Computed values

Al4CoNi2 [R-3m], substitutional Au on the Ni site (Au_Ni), 1 in 8 | vdW-DF-cx (remark: doubtful: it includes the strain energy of another functional's geometry) | ΔE_sub 0.86 eV
Ge9Si6Sn [R3m], neutral vacancy on the Ge sublattice (V_Ge) (site 2 of 9), 48-atom cell | DFT-r2SCAN | calculated energy gap between occupied and unoccupied states 0.000 eV